r²SCAN run on La4CdZnO6S2 in I-4m2, tetragonal finished: formation energy from the elements = -2.9 eV atom⁻¹